Simulation summary

Pt$_{3}$NiAl$_{4}$ (space group R3) by PET-OMat-S (machine-learned potential) -> formation energy -0.95 eV atom⁻¹